Computed values

formula & symmetry & case & method & magnetic moment [μ_B/atom] \\
\hline
CrVNbN$_3$ & I4mm, No. 107 & cell parameters taken from CrTiNbN$_3$ & r2SCAN & 0.7 \\
V3Ir3Ge2Si & P-62m & on the lattice of Nb3Ir3Ge2Si & r2SCAN-L & 0.6 \\
SrCuF4 & I4/mcm & - & r2SCAN & 0.2 \\
ZrV2O6 & Cm & spins parallel & LDA & 0.2 \\
BaGdFe4O7 & I-4 & - & HSE06 & 1.8 \\
Gd$_2$AgZn & P4/mmm, No. 123 & - & MS-B86bl & 3.7 \\
Fe$_2$WCSn & P4/mmm, No. 123 & (001) biaxial strain, ε = +2% & mBEEF & 0.8 \\
Cs$_2$NaTiCl$_6$ & Fm-3m, No. 225 & pressurized to 3 GPa & PBEsol & 0.1 \\